Simulation summary

(10-10)-oriented Rb2LiCrBr6 surface in P-3m1, t_film = 18.9 Å; HSE06 hybrid DFT; magnetic moment 0.30 Bohr magnetons per atom
(110)-oriented Ru4FeGa5 surface in P4/mmm, t_film = 4.2 Å; HSEsol; magnetic moment 0.61 Bohr magnetons per atom
(11-20)-oriented IrCo2NiGa4 surface in R-3m, t_film = 4.1 Å; r2SCAN meta-GGA; magnetic moment 0.40 Bohr magnetons per atom
NiPt, (001) film, ca. 8 Å thick, outermost nickel exchanged for iron; r2SCAN meta-GGA; magnetic moment 1.22 Bohr magnetons per atom
FeCo4PdPt5Cu in Pm; HISS (remark: doubtful: the cell isn't fully relaxed); magnetic moment 1.23 Bohr magnetons per atom
Cr3Pt3Au2 in Cmmm; GGA-PBEsol (remark: not the ground state); magnetic moment 1.26 Bohr magnetons per atom
NbFeIrAl in F-43m; r2SCAN meta-GGA; magnetic moment 0.25 Bohr magnetons per atom
HfNb2TiO8 in Cmm2; r2SCAN meta-GGA; magnetic moment 0.17 Bohr magnetons per atom